- ordered AgI0.75Br0.25 (space group I-42m, no. 121): DFT-LDA (remark: doubtful: it includes the strain energy of another functional's geometry) energy of formation -0.38 eV/atom
- MgPtAs (space group F-43m): N12 (remark: without LO-TO splitting) top optical phonon 256 cm-1
- CdHg4Zn3S8 (space group P3m1, no. 156): DFT-LDA (remark: doubtful: the gap is so narrow that the bands may be crossed or inverted) theoretical band gap 0.02 eV
- ordered Sn0.4Si0.1Ge0.5 (space group Imm2, no. 44), -3% biaxial strain in the (010) plane: DFT (PBEsol) lowest optical phonon at the zone centre (negative if imaginary) 32.17 cm⁻¹
- BaCuAlSi2 (space group I-4m2), +0.8% uniaxial strain along [001]: N12-SX theoretical band gap 0.00 eV
- Au2SnSTe2 (space group P3m1, no. 156): optB88-vdW volume 24.5 Å³/atom
- LaInAl (space group P63/mmc): optPBE-vdW energy of formation -0.48 eV/atom
- Mg3Hf2TiZr3Pd3 (space group Cmm2, no. 35): PET-OMat-S (machine-learned potential) energy of formation -0.39 eV/atom